Computed values

1. scandium trialuminide (Al3Sc) (Pm-3m), substitutional Ni solute on the Al site at a coherent (111) twin boundary, twin and matrix are mirror images: r2SCAN (VASP) Bader charge on Ni at the site closest to the fault plane -1.3 e, d_min(Ni–Al) at the site closest to the fault plane 2.602 Å, distance of the Ni atom from its nominal position when occupying the site nearest the fault plane 0.02 Å, nickel Bader net charge away from the fault (bulk-like site) -1.1 e, shortest nearest-neighbour distance d(Ni–Al) at a site remote from the fault 2.763 Å, distance of the Ni atom from its ideal site in the bulk-like region far from the fault 0.01 Å
2. iridium monosilicide (IrSi) (Pnma), vacancy-mediated migration of nickel, Si-substitutional, in a pair with V_Si, axes chosen so that c > a > b: r2SCAN Bader charge on Ni at the saddle point 0.09 e, m_Ni at the TS 0.54 Bohr magnetons, V_rel (saddle point) -2.2 Å³, minimum Ni-Si distance at the transition state 2.21 Å, minimum Ni-Ir distance at the transition state 2.50 Å
3. added Ni atom in a-Ta3N5, net charge 0, mean of the cells: r2SCAN (remark: a learned potential made the glass; an electronic state is unsure) Ni Bader charge, transition-state configuration of migration 0.41 e, total magnetic moment at the transition state of migration 0.0 Bohr magnetons, NN distance of Ni (migration transition state, TS) 1.88 Å, strain energy of the glass at the transition state of migration 0.98 eV